Calculated properties

Task: estimate the RPBE result for Al at the Σ11 (332)[1-10] symmetric tilt grain boundary in fcc Cu (one solute atom per 1.20 nm²) (remark: only its sign in r2SCAN was checked against measurements).
Answer: Rice-Wang change in the work of separation per solute atom (negative if embrittling) (solute left where the cleavage finds it) 0.06 eV